Calculated properties

| Compound | Symmetry | Theory | Remark | Formation energy [eV per atom] |
|---|---|---|---|---|
| PtNiSi | Amm2 | DFT (LDA) | doubtful: it includes the strain energy of another functional's geometry | -0.63 |